hexagonal diamond Si in P63/mmc, -1.5% biaxial strain in the (0001) plane
functional: r2SCAN meta-GGA
lowest zone-center optical phonon frequency (negative if imaginary): 107.4 cm⁻¹

AuPdIn in P63/mmc
functional: DFT (PBEsol)
DOS within ~0.2 eV of E_F: 0.334 states/eV per atom

ilmenite-type lithium metatantalate
functional: revTPSS
m_h* (harmonic average over directions): 1.642 m_0

BaMg4La in F-43m
functional: DFT (PBE)
DOS within ~0.2 eV of E_F: 0.908 states/eV per atom

C2CrMo in P4/mmm
functional: DFT (PBEsol)
magnetic moment per atom: 0.46 μB/atom

Co3Ni4Pd8Pt in R3m
functional: r2SCAN meta-GGA
DOS within ~0.4 eV of E_F: 1.004 states/eV per atom
spin polarization around the Fermi energy: -56.79 %
maximum atom-resolved spin moment: 2.186 μB

ordered GaSn0.75Ge0.25 in I-42m
functional: r2SCAN meta-GGA
atomic volume: 22.0 A^3/atom

FH6PSi, sheet
functional: DFT (PBEsol)
electron band mass: 0.48 m_0

breithauptite (nickel monoantimonide) in P63/mmc, +2% uniaxial deformation along [0001], cell otherwise fixed
functional: MACE-MPA-0 (machine-learned potential)
lowest zone-center optical phonon frequency (negative if imaginary): 115.5 cm⁻¹

CaZn2P2 in P-3m1, -2% uniaxial strain along [0001]
functional: HSE06@PBE
calculated band gap E_g: 1.43 eV

AsGa2N in P3m1, +2% uniaxial deformation along [11-20], cell otherwise fixed
functional: DFT (PBE)
DOS within ~0.2 eV of E_F: 0.141 states/eV per atom
strain energy per atom: 2.863 meV atom⁻¹
tension-positive uniaxial stress: 2.545 GPa

ordered In0.6Al0.4Sb in Imm2
functional: r2SCAN meta-GGA
calculated E_g (direct): 0.687 eV

Ta2CN in Cm
functional: DFT (PBEsol)
DOS within ~0.4 eV of E_F: 0.496 states/eV per atom
energy difference ΔE with respect to the Imm2 arrangement having 62% dissimilar-atom pairs: -1.398 meV atom⁻¹

hcp Ag in P63/mmc, +3% biaxial strain in the (0001) plane, other dimensions held
functional: GFN1-xTB (tight binding)
strain energy per atom: 22.61 meV atom⁻¹
mean in-plane normal stress in the tension-positive convention: 5.854 GPa

InLi2LuO4 in I-4m2
functional: DFT (PBE)
atomic volume: 11.6 A^3/atom

GeNb3O8 in P4/mmm
functional: DFT (PBE)
lowest zone-center optical phonon frequency (negative if imaginary): -171.7 cm⁻¹

CdGeNBi in P3m1
functional: DFT (PBE)
crystallographic density D_x: 6.980 g/cm³
avg. NN distance r_NN: 2.208 Å
lattice parameter along the a axis: 4.028 Å
cell length c: 6.907 Å
Bi-site bond length averaged over the 4 nearest neighbours: 2.838 Å

Nb2SSe3 in P-6m2, +1.5% biaxial strain in the (0001) plane
functional: RPBE
remark: doubtful
DOS within ~0.4 eV of E_F: 0.715 states/eV per atom

In4Ga2P3As3 in Cm, -0.5% biaxial strain in the (001) plane
functional: PET-MAD-S 1.6 (machine-learned potential)
atomic volume: 25.0 A^3/atom

Mn2PdPt in Pmmm
functional: SevenNet-0 (machine-learned potential)
remark: not the ground state; without LO-TO splitting
ω_max(Γ): 216 cm⁻¹

GeIn2Na2S6 in Cc
functional: DFT (PBE)
minimum first-shell distance around Na: 2.794 Å
longest Na–neighbour distance in the first coordination sphere: 3.065 Å

Li2BiSbO6 in P4/m
functional: PET-OMat-S (machine-learned potential)
remark: without LO-TO splitting
ω_max(Γ): 753 cm⁻¹

CuGaW2O8 in P2
functional: AM05
remark: doubtful: it includes the strain energy of another functional's geometry
ΔH_f: -1.85 eV/atom

PbZnTe2 in R-3m
functional: DFT (PBEsol)
bulk elastic modulus: 53 GPa